NiAl7 (I4/mmm) | MACE-MPA-0 (machine-learned potential) | lowest zone-center optical phonon frequency (negative if imaginary): 63.38 1/cm
AgCuO$_3$P (Pc, monoclinic) | r²SCAN | lowest zone-center optical phonon frequency (negative if imaginary): 27.87 1/cm
C$_2$N$_2$S$_2$Zn (C2/c, monoclinic) | PET-OMAD-S (machine-learned potential) | lowest zone-center optical phonon frequency (negative if imaginary): -104.3 1/cm
Al$_3$Pt$_2$Ru$_4$Ti$_3$ (P-3m1, trigonal) | MACE-MPA-0 (machine-learned potential) | lowest zone-center optical phonon frequency (negative if imaginary): 61.25 1/cm
Al$_2$Hf$_2$Ir$_2$MnNi (P-4m2, tetragonal) | PET-OMat-S (machine-learned potential) | lowest zone-center optical phonon frequency (negative if imaginary): 90.42 1/cm
C10H18Br2N4S2Sn (P-1), at 1 GPa | rVV10 | lowest zone-center optical phonon frequency (negative if imaginary): 42.49 1/cm
CaInIr (Pnma, orthorhombic) | GGA-PBEsol | lowest zone-center optical phonon frequency (negative if imaginary): 53.88 1/cm
SrTiIrGa (F-43m) | PET-OMAD-S (machine-learned potential) | lowest zone-center optical phonon frequency (negative if imaginary): 112.3 1/cm
α-MnO$_4$S | GGA-PBEsol | lowest zone-center optical phonon frequency (negative if imaginary): 91.24 1/cm
Ag$_2$BiI$_6$In (R3, rhombohedral) | r²SCAN | lowest zone-center optical phonon frequency (negative if imaginary): 17.83 1/cm | mean electronic dielectric constant ε$_∞$: 5.844 | long-wavelength refractive index n$_∞$ averaged over polarisation directions: 2.417
Co$_6$MnPt$_5$ (Cmmm, orthorhombic) | PET-OMat-S (machine-learned potential) | lowest zone-center optical phonon frequency (negative if imaginary): 98.79 1/cm
Sr2PtLi (R3m) | GGA-PBEsol | lowest zone-center optical phonon frequency (negative if imaginary): 71.58 1/cm
TiNbGaC (Pm) | PET-MAD-S 1.6 (machine-learned potential) | lowest zone-center optical phonon frequency (negative if imaginary): 77.64 1/cm
AgAlCoTi (I-4m2, tetragonal) | GGA-PBEsol | lowest zone-center optical phonon frequency (negative if imaginary): 114.2 1/cm
Al$_2$O$_7$Ti$_2$ (C2/c, monoclinic) | rigid-ion Morse (force field) | lowest zone-center optical phonon frequency (negative if imaginary): 90.73 1/cm
AlHfS$_2$ (R-3m, rhombohedral) | GGA-PBEsol | lowest zone-center optical phonon frequency (negative if imaginary): 34.81 1/cm
ordered Hf$_{0.5}$Zr$_{0.5}$ (P-6m2, hexagonal), +2% (0001) biaxial strain | GGA-PBEsol | lowest zone-center optical phonon frequency (negative if imaginary): 84.90 1/cm
Ru3PdGa4 (R-3m) | SevenNet-l3i5 (machine-learned potential) | lowest zone-center optical phonon frequency (negative if imaginary): 81.93 1/cm
N-Nb2O5 (C2/m), +1.5% biaxial strain in the (100) plane | GGA-PBEsol | lowest zone-center optical phonon frequency (negative if imaginary): -168.8 1/cm
Al$_4$CoIrNi$_2$ (I4mm, tetragonal) | GGA-PBEsol | lowest zone-center optical phonon frequency (negative if imaginary): 137.5 1/cm
Cd$_2$N$_2$Sr (P-3m1, trigonal) | WC | lowest zone-center optical phonon frequency (negative if imaginary): 109.8 1/cm
AuBa$_4$Pt (C2/m, monoclinic) | GGA-PBEsol | lowest zone-center optical phonon frequency (negative if imaginary): 32.52 1/cm
Al$_4$Cu$_3$La$_2$Mg (P-4m2, tetragonal) | GGA-PBEsol | lowest zone-center optical phonon frequency (negative if imaginary): 81.10 1/cm
HfO$_6$Pb$_2$Sr (F-43m, cubic) | MACE-MPA-0 (machine-learned potential) | lowest zone-center optical phonon frequency (negative if imaginary): -186.7 1/cm